First-principles data

Formula; Space group; System; Method; Remark; Result
NbSi2; P6222; Sn on Nb's site; optB86b-vdW on r²SCAN geometries; not checked against measurements; Sn impurity formation energy, referenced to bulk Sn and bulk Nb 5.07 eV
ScAl; Pm-3m; Ga on Sc's site, rich limits set by the pure elements or spontaneous vacancies, ignoring other compounds; r2SCAN; not checked against measurements; "solution energy of Ga under Sc-rich conditions, relative to bulk Ga 1.19 eV; solution energy of Ga under Al-rich conditions, relative to bulk Ga 0.21 eV"
tantalum monocarbide (TaC); Fm-3m; point defect Sn_Ta, chemical-potential range limited by precipitation of the pure elements or by vacancies forming spontaneously, without other compounds as competing phases; optB86b-vdW on r²SCAN geometries; not checked against measurements; "solution energy of Sn under Ta-rich conditions, relative to bulk Sn 4.89 eV; solution energy of Sn under C-rich conditions, relative to bulk Sn 4.30 eV"
Ta5N6; P6_3/mcm; point defect Ru_N; r2SCAN; "not checked against measurements; the ideal crystal is unstable in this method"; Ru impurity formation energy, referenced to bulk Ru and N2 4.27 eV
an extra V atom in amorphous Si3N4; -; charge +3, Fermi level at mid-gap, mean over cells' lowest sites; r²SCAN+rVV10 on r²SCAN geometries; "not checked against measurements; a learned potential made the glass; the guest binds to a flaw of the glass in some cells"; "solution energy referenced to bulk V 2.03 eV; insertion energy relative to an isolated V atom -2.88 eV"
dinickel silicide (Ni2Si); Pnma; point defect Al_Si, chemical-potential range limited by precipitation of the pure elements or by vacancies forming spontaneously, without other compounds as competing phases; RPBE on r²SCAN geometries; not checked against measurements; "solution energy of Al under Ni-rich conditions, relative to bulk Al -1.61 eV; solution energy of Al under Si-rich conditions, relative to bulk Al -0.07 eV"
interstitially incorporated Ga in amorphous Ta3N5; -; charge q = +3, EF − E_VBM = Eg/2, mean of the per-cell minimum-energy sites; HSE06 on r²SCAN geometries; "not checked against measurements; a learned potential made the glass"; insertion energy relative to an isolated Ga atom -4.83 eV
an extra Sb atom in amorphous Ta4N; -; relaxed from the largest voids, mean over sites; PBEsol on r²SCAN geometries; "not checked against measurements; a learned potential made the glass; the glass settled further at some sites"; solution energy referenced to bulk Sb -0.21 eV
vanadium mononitride (VN); P-6m2; point defect Mg_V, chemical-potential range limited by precipitation of the pure elements or by vacancies forming spontaneously, without other compounds as competing phases; RPBE on r²SCAN geometries; "not checked against measurements; a structure wasn't relaxed in its final electronic state"; "solution energy of Mg under V-rich conditions, relative to bulk Mg 2.98 eV; solution energy of Mg under N-rich conditions, relative to bulk Mg 1.03 eV"
TiAlN2; I4_1/amd; point defect Cr_Ti, ordered alloy; r2SCAN; not checked against measurements; Cr impurity formation energy, referenced to bulk Cr and bulk Ti 1.87 eV
OsAl; Pm-3m; P trapped at a vacancy of Os, P next to 7 Os and 4 Al, one Al atom moved from its own site to a site of Os, including the vacancy's formation, P taken from P2 gas, removed Os referred to the pure element; r²SCAN+rVV10 on rescaled r²SCAN geometries; not checked against measurements; "solution energy E_sol excluding zero-point energy -0.79 eV; E_sol incl. r2SCAN ZPE -0.76 eV"
ruthenium monosilicide (RuSi); Pm-3m; point defect Be_Si; PBEsol on r²SCAN geometries; "not checked against measurements; may not be converged with the cell's size"; Be impurity formation energy, referenced to bulk Be and bulk Si -0.18 eV
dititanium nitride (Ti2N); P4_2/mnm; point defect Pd_N, chemical-potential range limited by precipitation of the pure elements or by vacancies forming spontaneously, without other compounds as competing phases; RPBE on r²SCAN geometries; not checked against measurements; "solution energy of Pd under Ti-rich conditions, relative to bulk Pd 2.88 eV; solution energy of Pd under N-rich conditions, relative to bulk Pd 6.43 eV"
Al2O3 in non-crystalline form; -; one triplet O2 molecule, lowest-energy solute site in one amorphous cell, centred 2.31 Å from the nearest atom of the solute-free host, minimum solute–host separation r(O–Al) = 2.39 Å; PBE0-D3(BJ) on r²SCAN+rVV10 geometries; "not checked against measurements; a learned potential made the glass; the search can miss sites where the gas takes an electron or reacts"; incorporation energy relative to the isolated gas species (negative if bound) 0.72 eV
tungsten disilicide (WSi2); I4/mmm; point defect Hf_W; RPBE on r²SCAN geometries; "not checked against measurements; may not be converged with the cell's size"; Hf impurity formation energy, referenced to bulk Hf and bulk W 0.39 eV
iridium dioxide (IrO2); P4_2/mnm; bound C–vacancy pair, with the vacancy on the O site,, C with 3 Ir and 1 O neighbors, incl. vacancy formation, μ_C from CH4 with H2 released, μ_O from pure O; PBEsol on rescaled r²SCAN geometries; not checked against measurements; "solution energy E_sol excluding zero-point energy 4.26 eV; E_sol incl. r2SCAN ZPE 3.75 eV"
Ti2CN; I41/amd; Cr on Ti's site, an ordered alloy; r2SCAN; not checked against measurements; Cr impurity formation energy, referenced to bulk Cr and bulk Ti 2.41 eV
rhodium aluminide (RhAl); Pm-3m; point defect Pd_Rh; RPBE on r²SCAN geometries; not checked against measurements; Pd impurity formation energy, referenced to bulk Pd and bulk Rh 0.74 eV
nickel (Ni); Fm-3m; vacancy-trapped bromine, ferromagnetic state, Br–Ni coordination number 12, including the cost of creating the vacancy, Br from gaseous Br2; RPBE; not checked against measurements; "solution energy E_sol excluding zero-point energy 2.75 eV; heat of solution with zero-point correction 2.76 eV"
As2Se3 in non-crystalline form; -; one NH3 molecule, lowest-energy solute site in one amorphous cell, centred 2.2 Å from the nearest atom of the solute-free host, minimum solute–host separation r(N–As) = 2.38 Å; PBE0-D3(BJ) on r²SCAN+rVV10 geometries; "not checked against measurements; a learned potential made the glass; counted from a lower form of the glass"; incorporation energy relative to the isolated gas species (negative if bound) -0.64 eV
V2N; P-31m; Sn on V's site, rich limits set by the pure elements or spontaneous vacancies, ignoring other compounds; r2SCAN; not checked against measurements; "solution energy of Sn under V-rich conditions, relative to bulk Sn 4.44 eV; solution energy of Sn under N-rich conditions, relative to bulk Sn 2.79 eV"
zirconium disilicide (ZrSi2); Cmcm; point defect Mg_Zr, chemical-potential range limited by precipitation of the pure elements or by vacancies forming spontaneously, without other compounds as competing phases; r2SCAN; not checked against measurements; "solution energy of Mg under Zr-rich conditions, relative to bulk Mg 2.44 eV; solution energy of Mg under Si-rich conditions, relative to bulk Mg 0.86 eV"
MoSi2; I4/mmm; Hf on Si's site; optB86b-vdW on r²SCAN geometries; "not checked against measurements; may not be converged with the cell's size"; Hf impurity formation energy, referenced to bulk Hf and bulk Si 1.59 eV
zirconium diboride (ZrB2); P6/mmm; point defect Cr_i; RPBE on r²SCAN geometries; "not checked against measurements; may not be converged with the cell's size; it pushes an atom of B off its site"; solution energy of Cr relative to bulk Cr 9.03 eV